| compound | functional | remark | rate per path of hopping in the easiest direction (25 °C) [s⁻¹] | rate per path of hopping in the easiest direction (100 °C) [s⁻¹] | rate per path of hopping in the easiest direction (250 °C) [s⁻¹] | rate per path of hopping in the easiest direction (400 °C) [s⁻¹] |
|---|---|---|---|---|---|---|
| Cu/Al(111) (single adatom, 1.5% biaxial tensile strain) | transition-state theory on r2SCAN+rVV10 | not checked against measurements; only a scale, as the barrier is under 3 kT | 8.6e+11 | 1.1e+12 | 1.4e+12 | 1.7e+12 |